Within DFT-r2SCAN, Ti2Ni2InSb (space group I-42d, No. 122) is found to have a stiffness matrix element C11 of 241 GPa, a stiffness matrix element C12 of 81.1 GPa, a stiffness matrix element C13 of 82.2 GPa, a stiffness matrix element C33 of 237 GPa, a stiffness matrix element C44 of 69.1 GPa and a stiffness matrix element C66 of 69.8 GPa.
Within DFT-r2SCAN, LaCoNi (space group P-6m2, No. 187) is found to have a magnitude of e²qQ/h at the Co site of 10.5 MHz, a highest-frequency Co NQR line of 2.13 MHz, a nickel electric field gradient (Vzz) of -2.58 ×10²¹ V/m², a (Vxx − Vyy)/Vzz at the Ni site of 0.13, a magnitude of e²qQ/h at the Ni site of 10.1 MHz and a highest-frequency Ni NQR line of 5.07 MHz.
Within DFT-r2SCAN, SrGeWO6 (space group P312, No. 149) is found to have a hydrostatic pressure coefficient of the energy gap of 9.8 meV/GPa, a calculated dE_g/d ln V of -0.96 eV, a calculated slope of the minimum direct gap vs. ln(V/V0) of -0.18 eV and a K of 98.6 GPa.
Within DFT-r2SCAN, Ba3SrPt2O9 (space group P-3m1, No. 164) is found to have a calculated band-gap energy of 0.00 eV.
ScZr3C2S2 (space group P3m1, No. 156) was studied in DFT-r2SCAN, where its R at λ = 450 nm equals 40 %, its R at λ = 550 nm equals 37 %, its R at λ = 633 nm equals 39 % and its R at λ = 650 nm equals 41 %.
BaPdGe3 (space group I4mm, No. 107) was studied in DFT-r2SCAN, where its R at λ = 450 nm equals 53 %, its R at λ = 550 nm equals 50 %, its R at λ = 633 nm equals 49 % and its R at λ = 650 nm equals 49 %.
Nb6VGa (space group Pm-3) was studied in DFT-r2SCAN, where its Curie temperature equals 201 K, its magnetic transition temperature (MFA) equals 288 K, its ΘCW equals 288 K and its bandwidth of spin-wave excitations equals 257 meV.
Within DFT-r2SCAN, Sr2Pt3AuSb4 (space group P-4m2) is found to have an ε1 at 633 nm of -2.2 and an Im(ε) at 633 nm of 11.
The 193Ir Mössbauer spectrum of Y2Ir4ZnSn3 (space group P-4m2) was studied in DFT-r2SCAN, where its mean isomer shift δ with respect to metallic iridium equals -0.15 mm/s.
Within DFT-r2SCAN, C15 SmRh2 is found to have an avg. Bader vol. (Sm) of 17.1 Å3 and an avg. Bader vol. (Rh) of 18.4 Å3.
Within r2SCAN+U, Mg2MnPuO6 (space group R3, No. 146) is found to have a heat of formation of -2.76 eV/atom.
Sc2HfAlN (space group P4/mmm, No. 123) was studied in DFT-r2SCAN, where its Hf–N nearest-neighbor distance equals 2.19 Å, its Sc–N nearest-neighbor distance equals 2.19 Å and its Hf–Al nearest-neighbor distance equals 3.10 Å.
Sc3In2Te6 (space group C2/m, No. 12) was studied in r2SCAN+rVV10 (remark: metallic, and in good metals electrons carry most of the heat), where its B/G equals 1.54, its longitudinal speed of sound equals 3.49 km/s, its transverse acoustic velocity equals 2.06 km/s, its average elastic wave velocity vm equals 2.28 km/s, its Debye temperature (ΘD) equals 217 K and its lower limit of lattice thermal conductivity equals 0.43 W/m-K.
LaInSn6 (space group P4/mmm, No. 123) was studied in DFT-r2SCAN, where its R at λ = 450 nm equals 74 %, its R at λ = 550 nm equals 72 %, its R at λ = 633 nm equals 75 % and its R at λ = 650 nm equals 76 %.
HfPd3Zn2 (space group P-3m1) was studied in DFT-r2SCAN, where its partial DOS of Hf 5d states at EF per eV and Hf atom equals 0.94, its partial DOS of Pd 4d states at EF per eV and Pd atom equals 0.23 and its partial DOS of Zn 3d states at EF per eV and Zn atom equals 0.007.
Within DFT-r2SCAN, V4MnRu (space group Cmmm) is found to have a calculated band-gap energy of 0.00 eV.
LaGaSe2 (space group P21/m, No. 11) was studied in r2SCAN+rVV10, where its conduction-band effective mass along b equals 0.33 m0, its electron effective mass me* at 2° from a equals 0.34 m0 and its electron m* at 2° relative to the a–b plane normal equals 0.52 m0.
Within r2SCAN+rVV10 shifted to the HSE06 gap, K2Dy2NpSe6 (space group C2/m, No. 12) is found to have a static refractive index n(0) of 2.25, an electronic dielectric constant of 5.07, a refractive index at a wavelength of 589 nm of 2.40, a long-wavelength Δn of 0.200, a birefringence at 589 nm of 0.279 and a direct absorption onset at α = 1 μm⁻¹ of 2.72 eV.
TaNb2Te4Se2 (space group P3m1, No. 156) was studied in r2SCAN+rVV10, where its Fermi-level DOS including spin-orbit effects equals 0.39 per eV per atom.
Within DFT-r2SCAN, YBiO4 (space group I41/a) is found to have an electron DOS effective mass of 0.39 m0, a Nc at 300 K of 6.2e+18 cm^-3, an E_CB2 − E_CB1 of 1.57 eV, a hole mass of 4.2 m0, a hole DOS mass mdh of 10 m0 and a 300 K effective density of valence-band states NV of 8e+20 cm^-3.
Within DFT-r2SCAN, Zr6PTe2 (space group P-62m, No. 189) is found to have a per-atom electron population of the occupied Zr(4d) states of 3.3, an occupied Zr 4d band centre relative to EF of -2.03 eV, a per-atom electron population of the occupied P(3p) states of 3.6, an occupied P 3p band centre relative to EF of -4.36 eV, a per-atom electron population of the occupied Te(5s) states of 1.6 and an occupied Te 5s band centre relative to EF of -13.24 eV.
Within r2SCAN shifted to the HSE06 gap + spin-orbit coupling, RbSrI2Cl (space group P4/mmm, No. 123) is found to have an ordinary-ray index of refraction at a wavelength of 589 nm of 1.77 and a c-axis refractive index at 589 nm of 1.72.
BaYb2O4 (space group Pnma, No. 62) was studied in DFT-r2SCAN, where its B/G equals 1.96, its longitudinal speed of sound equals 5.02 km/s, its transverse acoustic velocity equals 2.77 km/s, its average elastic wave velocity vm equals 3.08 km/s, its Debye temperature (ΘD) equals 372 K and its lower limit of lattice thermal conductivity equals 0.97 W/m-K.
Within DFT-r2SCAN, Ag2CoV2S6 (space group C2/m, No. 12) is found to have a net magnetic moment μ of 0.27 μ_B/atom.